Simulation summary

Compound, Space group, System, Functional, Remark, Density of states within about 0.2 eV of the Fermi energy [states/eV per atom]
IrO2, P42/mnm, -, WC, -, 0.488
trigonal Hf3S3SeTe2, "P31m, No. 157", "ε_[11-20] = -1%, uniaxial", PBE+D3(BJ), doubtful, 0.118
rhombohedral CHf2NZr, "R3m, No. 160", -, WC, -, 0.739
rhombohedral Sb, R-3m, -, PBEsol, "doubtful: the k-mesh, or the interpolation on it, may be too coarse", 0.089
monoclinic Ag3Cu3Sn2, "Pm, No. 6", +3% axial strain along [100] at fixed cross-section, PBEsol, "doubtful: the k-mesh, or the interpolation on it, may be too coarse", 0.276
HfNbO4, P-4m2, -1% biaxial strain in the (001) plane, rev-vdW-DF2, "doubtful: the average over energy may be far from the value at the Fermi level itself, and can even change the other way", 0.660
monoclinic MoS5Zr, "Pm, No. 6", at p = 6 GPa, PBE, doubtful, 0.175
NbOSe, -, ultrathin sheet, PW91, -, 1.210